r2SCAN+rVV10 predicts that GaSbS₃ (#62) has an electron mass within layers of 0.63 m_e, an electron density of states mass of 0.72 m_e, an effective density of conduction states at 300 K of 1.5e+19 per cm³, a distance to the next conduction band of 0.38 eV, a hole mass of 1.3 m_e and a hole mass within layers of 0.88 m_e.
r2SCAN+rVV10 gives C₈H₂₀Br₄N₂Pb (#14) an electron mass within layers of 0.34 m_e, an electron density of states mass of 1.0 m_e, an effective density of conduction states at 300 K of 2.7e+19 per cm³, a distance to the next conduction band of 0.26 eV, a hole mass of 0.67 m_e and a hole mass within layers of 0.45 m_e.
r2SCAN+rVV10 predicts that C₁₂H₁₀Cu₃I₃N₆ (#2) has an electron mass within layers of 8.3 m_e, an electron density of states mass of 6.6 m_e, an effective density of conduction states at 300 K of 4.3e+20 per cm³, a distance to the next conduction band of 0.01 eV, a hole mass of 5.7 m_e and a hole mass within layers of 3.9 m_e.
r2SCAN+rVV10 gives InBeNaF₄ (#11) an electron mass within layers of 0.77 m_e, an electron density of states mass of 3.2 m_e, an effective density of conduction states at 300 K of 1.5e+20 per cm³, a distance to the next conduction band of 0.45 eV, a hole mass of 2.4 m_e and a hole mass within layers of 3.1 m_e.